Simulation summary

crystal; functional; remark; result
single Fe atom on freestanding pristine monolayer 1T-SnS2; rev-vdW-DF2 on r²SCAN+rVV10 geometries; "not checked against measurements; assumes that the spin changes freely"; barrier to pass through the sheet from where it lands 1.81 eV
single Al atom on free-standing ML 1T-PtS2 with a top-bottom S vacancy pair at the shortest possible separation; RPBE on r²SCAN+rVV10 geometries; "not checked against measurements; the empty opening is metastable; a trap on the path costs more to leave; leaving the opening costs more"; barrier to pass through the sheet from where it lands 0.51 eV
one Nb atom on free-standing monolayer h-BN with a 21.8° tilt boundary of pentagons and heptagons, with B-B bonds; HSE06+rVV10 on r²SCAN+rVV10 geometries; "not checked against measurements; assumes that the spin changes freely"; "barrier to pass through the sheet from where it lands (from above) 2.77 eV; barrier to pass through the sheet from where it lands (from below) 2.80 eV"
single Ir atom on free-standing ML 1T-TiS2 with a top-bottom S vacancy pair at the shortest possible separation; HSE06+rVV10 on r²SCAN+rVV10 geometries; "not checked against measurements; the empty opening is metastable; assumes that the spin changes freely"; "barrier to pass through the sheet from where it lands 0.91 eV; barrier to pass through the sheet from its deepest site 1.24 eV"